N DB with two Si back bonds near the Si3N4/(001) Si interface, 3.0 Å into the amorphous Si3N4 from interface 1, total charge 0, reaction: N-H + H′2 → N-H′ + HH′; HSE06 (remark: one path at one site in one model; the products have a lower arrangement; not checked against measurements); E_final − [E(isolated neutral passivated site) + E(H2, gas)]: 0.77 eV